Computed values

* amorphous HfO₂ with a surface OH density of 6.7 nm⁻², surface O atom (bonded to 2 H and Hf; donating an H bond to O; 0.1 Å below the adsorbate-free surface's top heavy atom) beside reacted HCl (split into Cl (on Hf) and H (on O)), coverage 0.84 per nm²: r²SCAN+rVV10 (remark: one small patch, and a learned potential made the glass; other products may be lower) smallest bonded O–H distance 0.96 Å, O-H bond length (max) 1.05 Å, oxygen–hafnium bond length 2.17 Å, H···O distance of the donated hydrogen bond 1.41 Å